First-principles data

When an isolated Mo adatom at the B-type step (triangular microfacet) on Rh(111) is calculated with PBEsol (remark: the same calculation in r2SCAN+rVV10 missed its lab check on metal adatoms; one such structure, met by chance), the E_ad from the free atom, after surface incorporation or rearrangement is -6.978 eV. We ran PBEsol on an isolated Ru adatom on Cu(111) with 25% W in the top layer (remark: the same calculation in r2SCAN+rVV10 missed its lab check on metal adatoms; the added element's arrangement is assumed; one such structure, met by chance) and found that its E_ad from the free atom, after surface incorporation or rearrangement is -7.393 eV.